First-principles data

ordered AgBr₀.₂I₀.₈ (I4/mmm), (110)-plane biaxial strain: -2% by r²SCAN+D4 → mean atomic volume 27 Å^3/atom
AlPO₂S₂ (P1) by GGA-PBEsol → mean atomic volume 19 Å^3/atom
AgIn₂AsTe₂ (I-4m2) by mBEEF → mean atomic volume 32 Å^3/atom
SbAlPAs (Cc) by MACE-MPA-0 (machine-learned potential) → mean atomic volume 24 Å^3/atom